Simulation summary

Formula	Case	Theory	Remark	Thermochemical threshold energy at 0 K [eV]
gas-phase dissociative electron attachment e⁻ + EtSH → CH3CH2S⁻ + H	parent molecule: ethanethiol	r²SCAN-D4//ωB97X-D3(BJ)	not checked against measurements	1.76